Simulation summary

## Pd4BaB (space group Pnma, No. 62), neutral Pd interstitial (Pd(i)), supercell of 24 atoms
MGGAC results
DOS within ~0.4 eV of EF: 0.283 states/eV per atom

## TiCu2 (space group Cmcm), (100) surface, 11.8 Å film
r2SCAN results
DOS within ~0.4 eV of EF: 0.903 states/eV per atom

## Sn5Ag (space group Fmmm, No. 69), In atom occupying an Ag lattice site (In(Ag)), substitution level 1/4
PBEsol results
DOS within ~0.4 eV of EF: 0.484 states/eV per atom

## hexagonal Sb2Te (space group P-3m1, No. 164), As atom occupying a Sb lattice site (As(Sb)) (site 1 of 3), substitution level 1/24
r²SCAN+D3(BJ) results
remark: doubtful
DOS within ~0.4 eV of EF: 0.159 states/eV per atom